DFT results

Compound  Symmetry  System  Functional  Remark  M$_{tot}$ per cell [μ_B]  Maximum spin magnetic moment on a single atom [μ_B]
K$_{7}$NbAs$_{4}$  Pmn2$_{1}$  Sr-on-K substitution (3-fold site), 1/14 substitution  GGA-PBEsol  -  1  0.170
FeB2O4  C2/c  neutral B-on-Fe antisite, 28-atom cell  PBEsol+U  not the ground state; doubtful: the moment doesn't fit the electron count, so bands are partly filled on this k-mesh  11.99  3.738
VNbW2O10  P4mm  neutral O vacancy (next to 1 V), 28-atom cell  TM  -  2.09  1.786
Al7P2AsSb4  R3m  Ge substituting for Sb (site 1 of 4), 1 in 16  HSE  doubtful  0.000  0.000
DyAg2In  Fm-3m  neutral Dy vacancy, 32-atom cell  GGA-PBEsol  -  33.48  4.713
PbMn2I6  C2/m  neutral I vacancy (next to 1 Mn and 2 Pb), 36-atom cell  r²SCAN+rVV10  -  41  4.648
ADP (H$_{6}$PNO$_{4}$)  I-42d  Si-on-N substitution, 1/4 substitution  PBE0  -  1  0.227
2H β-gallium(II) selenide  -  Ti-on-Ga substitution, 1/16 substitution  r²SCAN+D3(BJ)-ATM  -  1  0.786
wolframite-type magnesium tungsten oxide  P2/c  Y-on-W substitution, 1/8 substitution  r²SCAN  -  3  0.761
Ca2AsI  R-3m  neutral I interstitial, 28-atom cell  r²SCAN  -  1  0.488
GaBNP  -  Zn-on-Ga substitution in a sheet, 1/8 substitution  r²SCAN  doubtful: the moment doesn't fit the electron count, so bands are partly filled on this k-mesh  0.778  0.135
InAlPSb  P1  neutral In vacancy (site 2 of 4), 32-atom cell  EV93  doubtful: the moment doesn't fit the electron count, so bands are partly filled on this k-mesh  1.882  0.226
In4Al3Sb7  Cm  neutral In vacancy (site 1 of 4), 42-atom cell  SCAN+rVV10  doubtful: the moment doesn't fit the electron count, so bands are partly filled on this k-mesh  0.556  0.072
Ba2MgUO6  Fm-3m  H substituting for O, 1 in 18  r²SCAN  -  1  0.660
CuInAl$_{4}$O$_{8}$  F-43m  neutral Cu vacancy, 56-atom supercell  GGA-PBEsol  -  1  0.258
monoclinic dicopper tin trisulfide  -  Ni-on-Cu substitution (site 2 of 2), 1/12 substitution  GGA-PBEsol  doubtful  0.297  0.146